First-principles data

| crystal | symmetry | case | theory | remark | result |
|---|---|---|---|---|---|
| M'-LuTaO4 | P2/c | - | RS-DDH | doubtful: the result may have an error that comes from the set-up or the analysis | onset of strong absorption (10 per μm) 6.604 eV; reflectance at 589 nm 11.88 %; refractive index at 589 nm 2.052; refractive index at 193 nm 2.734; extinction coefficient at 193 nm 0.020 |
| C5H3ClN2O2 | P1 | pressure: 4 GPa | rVV10 | - | onset of strong absorption (10 per μm) 2.311 eV; reflectance at 589 nm 21.19 %; refractive index at 589 nm 2.706; extinction coefficient at 589 nm 0.018; refractive index at 193 nm 1.504; extinction coefficient at 193 nm 0.556 |
| AgH2OCl | Pmma | +2% equibiaxial strain in (001) | DD-r2SCANH | - | onset of strong absorption (10 per μm) 6.411 eV; reflectance at 589 nm 6.645 %; refractive index at 589 nm 1.695; extinction coefficient at 589 nm 0.000; refractive index at 193 nm 2.098; extinction coefficient at 193 nm 0.154 |
| cesium lead bromide | P4/mbm | - | r2SCAN meta-GGA | - | onset of strong absorption (10 per μm) 3.223 eV; reflectance at 589 nm 14.35 %; refractive index at 589 nm 2.220; extinction coefficient at 589 nm 0.002; refractive index at 193 nm 1.607; extinction coefficient at 193 nm 0.548 |